A F atom occupying an O lattice site in hexagonal Ca4OCl6 in P63mc (site fraction 1/4) was studied in PBEsol, where its substitution energy equals 1.86 eV.

Within HSE06, a neutral Ni-on-Rh antisite in Rh4Ni in I4/m (30-atom cell, Rh-rich) (remark: doubtful: it includes the strain energy of another functional's geometry) is found to have a defect formation energy of -0.01 eV.

A (11-20) thin film of tungsten hemicarbide (about 10 Å thick, with molybdenum in place of the outermost tungsten) was studied in PBEsol, where its density of states within about 0.2 eV of the Fermi level equals 0.633 states/eV per atom.

Sc3Hf4Zr4 in Immm was studied in r2SCAN, where its density of states within about 0.4 eV of the Fermi level equals 1.295 states/eV per atom.

rhombohedral FeCo3Ni3(11-20) in R3m (film thickness 3.7 Å) was studied in r2SCAN, where its net moment equals 1.66 μB per atom.

Within r2SCAN+rVV10, rhombohedral PtFeO2 in R-3m is found to have a net moment of 1.19 μB per atom.

Ca2PtPd in Fm-3m was studied in PBEsol, where its density of states within about 0.4 eV of the Fermi level equals 0.274 states/eV per atom.

Within revTPSS, LaPd3RhHg in R3m is found to have a density of states within about 0.4 eV of the Fermi level of 0.714 states/eV per atom and an energy of mixing from LaPd4Hg and LaRh4Hg in the F-43m structure of 25.75 meV/atom.